Q: What does HISS give for a vacancy on the Ga site near the interface of SiO2 on both polar surfaces of Al0.25Ga0.75N (0.8 Å into the Al0.25Ga0.75N from interface 1, the metal face, (0001), of Al0.25Ga0.75N against SiO2, at a site bonded to 3 N + 1 O) (remark: one site in one model; includes a wider rearrangement of the stack; the same calculation in HSE06 missed its lab check)?
A: The (+2/+1) charge transition level above the VBM of Al0.25Ga0.75N is 2.30 eV and the (+1/-2) charge transition level above the VBM of Al0.25Ga0.75N is 2.65 eV.